Q: What does LDA (VWN) give for MnPd5 in P-62m, #189 (remark: not the ground state)?
A: The density of states within about 0.2 eV of the Fermi level is 1.371 states/eV per atom, the spin polarisation near the Fermi level is 25.20 % and the largest spin moment on one atom is 3.782 μB.

Task: estimate the LDA result for TiTaNbIr in F-43m.
Answer: density of states within about 0.2 eV of the Fermi level 0.756 states/eV per atom and mean Fermi velocity 3.669 10⁵ m/s

Task: estimate the HSE06 result for AuPbBi in P3m1, #156 (remark: doubtful: it relaxed to a cell whose proportions differ from the given one's by over 8%).
Answer: density of states within about 0.2 eV of the Fermi level 0.242 states/eV per atom and mean Fermi velocity 8.846 10⁵ m/s

Q: What does HISS give for WPtCd in P4/nmm, #129?
A: The density of states within about 0.2 eV of the Fermi level is 0.325 states/eV per atom.

Task: estimate the HISS result for A15 V3Pt in Pm-3n, #223 (+0.75% uniaxial strain along [110]).
Answer: density of states within about 0.2 eV of the Fermi level 0.815 states/eV per atom, energy relative to the unstrained cell 0.627 meV/atom and uniaxial stress, positive in tension 2.076 GPa

Task: estimate the HSE06 result for VNi in P2_1/m, #11 (+0.8% uniaxial strain along [010]).
Answer: density of states within about 0.2 eV of the Fermi level 0.796 states/eV per atom, mean Fermi velocity 3.678 10⁵ m/s, energy relative to the unstrained cell 0.781 meV/atom and uniaxial stress, positive in tension 2.548 GPa

Task: estimate the r2SCAN result for WAl5 in R32, #155 (+3.6% uniaxial strain along [1-100]).
Answer: density of states within about 0.2 eV of the Fermi level 0.238 states/eV per atom, energy relative to the unstrained cell 10.99 meV/atom and uniaxial stress, positive in tension 6.091 GPa

Q: What does LDA give for Ta3Se2 in I4/mmm, #139?
A: The density of states within about 0.2 eV of the Fermi level is 0.483 states/eV per atom.

Task: estimate the r2SCAN result for Mg6LaHf in P4/mmm.
Answer: density of states within about 0.2 eV of the Fermi level 0.508 states/eV per atom

Task: estimate the HSE06 result for WPd2Ag in P4/mmm, #123 (+1.5% biaxial strain in the (001) plane, other dimensions held).
Answer: density of states within about 0.2 eV of the Fermi level 0.361 states/eV per atom, mean Fermi velocity 6.881 10⁵ m/s, energy relative to the unstrained cell 9.341 meV/atom and mean in-plane stress, positive in tension 6.186 GPa

Task: estimate the r2SCAN-L result for ZrVSe4 in C2/m, #12.
Answer: density of states within about 0.2 eV of the Fermi level 0.429 states/eV per atom, spin polarisation near the Fermi level 71.64 % and largest spin moment on one atom 1.340 μB

Q: What does OFR2 give for IrRh in P-6m2, #187?
A: The density of states within about 0.2 eV of the Fermi level is 1.421 states/eV per atom and the mean Fermi velocity is 4.246 10⁵ m/s.

Task: estimate the LDA result for ScPd5Sb in P4/mmm (on the lattice of ScPd5As).
Answer: density of states within about 0.2 eV of the Fermi level 0.172 states/eV per atom

Q: What does optB88-vdW give for ZrVNbN3 in P3m1, #156 (on the lattice of ZrTiNbN3)?
A: The density of states within about 0.2 eV of the Fermi level is 0.644 states/eV per atom.

Task: estimate the HISS result for Pd2CuSn4 in R-3m (at 3 GPa).
Answer: density of states within about 0.2 eV of the Fermi level 0.263 states/eV per atom

Task: estimate the optB86b-vdW result for Pt2NiRu5 in I4/mmm, #139.
Answer: density of states within about 0.2 eV of the Fermi level 1.308 states/eV per atom